{"formula": "gaseous LuCl⁺", "case": "doublet, cation of: lutetium monochloride", "xc": "ωB97X-D3(BJ)", "interatomic distance d(Lu-Cl) [Å]": 2.274}